Calculated properties

quartz-type GeO₂, (Hf_Ge–N_O) defect complex, charge +1, spin 1, about C1 symmetry, nucleus: O with 1 Ge at 1.74 Å and 1 Hf at 1.92 Å, 2.76 Å from the atom with the most spin by PBEsol on HSE06 geometries -> isotropic ¹⁷O hyperfine coupling a -5.45 MHz, axial ¹⁷O hyperfine coupling b (A∥ = a + 2b) -4.67 MHz, quadrupole coupling eQVzz/h of ¹⁷O -4.59 MHz, net spin on the atom (in its Voronoi cell) 0.059 electrons
baddeleyite (ZrO₂), (Nb_Zr–Si_Zr) defect complex, charge -1, spin 1, about C1 symmetry, nucleus: O with 1 Si at 1.69 Å, 1 Zr at 2.16 Å and 1 Nb at 2.26 Å, 2.26 Å from the atom with the most spin by hybrid DFT (HSE06) -> isotropic ¹⁷O hyperfine coupling a 1.95 MHz, axial ¹⁷O hyperfine coupling b (A∥ = a + 2b) -1.80 MHz, quadrupole coupling eQVzz/h of ¹⁷O -4.00 MHz, field-gradient asymmetry η 0.89, net spin on the atom (in its Voronoi cell) 0.059 electrons, net s spin on the atom (in its PAW sphere) -0.001 electrons
Nb [Im-3m], interstitial B, most stable site, B next to 6 Nb by DFT (r2SCAN) -> Bader charge of B -1.54 e, Bader volume of B 11.3 Å³
hydroxylated (101) face of α-cristobalite SiO₂ with 4.9 OH nm⁻² present as single silanols, band of the Si-O stretch of OH bonded to Si (mixed with the bend of OH bonded to Si; motion of the slab's own bonds; 6 modes per cell) at the reacting site before the step O-H* + SiMe3(NMe2) → O-SiMe3* + HNMe2, 1.6 nm² cell by DFT (PBEsol) (remark: not checked against measurements; rough, from few k-points) -> infrared intensity (per cell, summed over both in-plane directions) 790 km/mol
diamond cubic Si, (Au_Si–Ga_Si) defect complex, charge -1, spin 1/2, about Cs symmetry, nucleus: Si with 3 Si at 2.32 to 2.37 Å and 1 Au at 2.39 Å, with the most spin, mean of 2 alike by DD-PBE0 on HSE06 geometries (remark: the isotropic part lacks core polarization) -> isotropic ²⁹Si hyperfine coupling a -90.8 MHz, axial ²⁹Si hyperfine coupling b (A∥ = a + 2b) -20.8 MHz
polar o-Hf₀.₇₅Zr₀.₂₅O₂ with 3.12% of the cations replaced by Sr and 1.56% of the O sites left vacant as compensation, stress-free, one quasi-random Hf23Zr8SrO63 cell, uniform polarization reversal with the polar and spacer layers swapping roles by HSE06 on r2SCAN+rVV10 geometries (remark: not checked against measurements; may be too low, as this method's own top may lie elsewhere; another path to the same state is lower) -> switching barrier 55.3 meV per formula unit
clean (0001) surface of ruthenium, band of the antisymmetric stretch of H bonded to Ru and Si (mixed with the symmetric stretch of H bonded to Ru and Si; 2 modes per cell) at the reacting site after the step SiH3(NiPr2) → SiH3* + NiPr2*, 1.0 nm² cell by DFT (PBEsol) (remark: such values missed their lab check in r2SCAN+rVV10; the product may have lower forms) -> harmonic wavenumber (intensity-weighted mean) 844 cm-1
solute Ru atom at the [001] symmetric tilt CSL boundary Σ17(410) in fcc Cu, substituting for Cu 1.9 Å from the boundary plane, one solute atom per 0.79 nm² by DFT (r2SCAN) (remark: this method missed its lab check) -> segregation energy from a substitutional site in bulk Cu (negative if bound) 0.01 eV